r2SCAN with HSE06 band edges run on Si₂CN₄ (Aea2), Re-on-Si substitution (Re_Si) (remark: such peaks were too low in GaN) finished: free-to-bound emission peak (radiative electron capture, initial q = +1) = 2.74 eV